DFT results

- MnCN2 in R-3m: r2SCAN ΔE_f -0.34 eV atom⁻¹
- TiVCr4 in F-43m, cubic: MACE-MPA-0 (machine-learned potential) ΔE_f -0.04 eV atom⁻¹
- CdO in P63/m: LDA (remark: doubtful: it includes the strain energy of another functional's geometry) ΔE_f -1.07 eV atom⁻¹; vs experiment: CdO (fcc, Fm-3m): formation enthalpy -258.2 kJ/mol, or -1.338 eV/atom (298 K)
- In5N4Sb in R3m, rhombohedral: MACE-MPA-0 (machine-learned potential) ΔE_f 0.11 eV atom⁻¹
- MgIn4As4Se in R3m, rhombohedral: vdW-DF3-opt2 (remark: doubtful: it includes the strain energy of another functional's geometry) ΔE_f -0.39 eV atom⁻¹
- NaSe2F2 in C2/m, monoclinic: r2SCAN+rVV10 ΔE_f -1.41 eV atom⁻¹
- BaSrZn2SiAl in P3m1: HSE06 ΔE_f -0.29 eV atom⁻¹
- In2Al4AsP3Sb2 in C2, monoclinic: LDA ΔE_f -0.32 eV atom⁻¹
- ordered Ge0.25Sn0.75 in I-42d, tetragonal: r2SCAN ΔE_f 0.02 eV atom⁻¹
- TiPt2Se5Te in Cm, monoclinic: r2SCAN+SOC (remark: doubtful: it includes the strain energy of another functional's geometry) ΔE_f -0.63 eV atom⁻¹
- MgHg2Zn3S6 in P3m1, trigonal: optPBE-vdW ΔE_f -0.75 eV atom⁻¹
- ordered Al0.75Ga0.25Te in Pm-3m, cubic: LDA ΔE_f -0.27 eV atom⁻¹
- Sr2SnS4 in P21/m, monoclinic: r2SCAN ΔE_f -1.62 eV atom⁻¹
- CsBaBr3 in Pnma, orthorhombic: HSE06 ΔE_f -2.30 eV atom⁻¹
- PdGe2 in Pnnm, orthorhombic: r2SCAN ΔE_f -0.18 eV atom⁻¹
- YZrPd2 in Amm2: BEEF-vdW (remark: doubtful: it includes the strain energy of another functional's geometry) ΔE_f -0.71 eV atom⁻¹
- Zr2PdNiZn2In2 in P-4m2, tetragonal: vdW-DF-cx ΔE_f -0.38 eV atom⁻¹
- Ti2ZnAl3 in P63/mmc, hexagonal: PBEsol ΔE_f -0.34 eV atom⁻¹
- Sn3Ge8Pb in P3m1: MACE-MPA-0 (machine-learned potential) ΔE_f 0.08 eV atom⁻¹
- Sr2CaS3 in P-3m1, trigonal: OFR2 ΔE_f -2.31 eV atom⁻¹
- Au2HgGeS2Te2 in Fmm2, orthorhombic: r2SCAN ΔE_f -0.07 eV atom⁻¹
- ordered Zn0.25Hg0.75S in I-42m, tetragonal: MACE-MPA-0 (machine-learned potential) ΔE_f -0.30 eV atom⁻¹
- YHCl2 in P63/mmc: LDA ΔE_f -2.04 eV atom⁻¹
- SrSn2Se3 in P-3m1, trigonal: PBEsol ΔE_f -0.94 eV atom⁻¹
- BaGaSiF in P4/nmm: r2SCAN ΔE_f -1.75 eV atom⁻¹
- Cu2SnSb in R3m, rhombohedral: LDA (remark: doubtful: it includes the strain energy of another functional's geometry) ΔE_f 0.14 eV atom⁻¹
- ZrTiCu in P4/nmm, tetragonal: r2SCAN+SOC ΔE_f -0.12 eV atom⁻¹
- Rh3Pd3Zn3InGa2 in Cmm2, orthorhombic: PET-OMat-S (machine-learned potential) ΔE_f -0.54 eV atom⁻¹
- GaNbO4 in Pnc2, orthorhombic: vdW-DF-C09 (remark: doubtful: it includes the strain energy of another functional's geometry) ΔE_f -2.55 eV atom⁻¹
- MgScTi in P3m1: HSE06 ΔE_f 0.10 eV atom⁻¹
- V2MoS5Te in P3m1: r2SCAN+rVV10 ΔE_f -0.96 eV atom⁻¹
- ordered Ga0.2Al0.8P0.6As0.4 in R3m, rhombohedral: LAK (remark: doubtful: it includes the strain energy of another functional's geometry) ΔE_f -0.66 eV atom⁻¹